Simulation summary

With r²SCAN, we obtain for P-4m2 GaAlAs2 with 3.4×10²⁰ Te atoms/cm³ occupying 1.56% of the As positions (ordered alloy, periodic array of neutral dopants, at the undoped r2SCAN lattice, site symmetry mm2) (remark: not checked against measurements) a ⟨d_NN⟩ around Te of 2.682 Å, a shortest Te nearest-neighbor distance of 2.667 Å, a maximum nearest-neighbor (NN) distance d_max of Te of 2.697 Å, a deviation of the tellurium position from the ideal site of 0.01 Å and a mean NN distance d_NN of the replaced atom (undoped host) of 2.457 Å.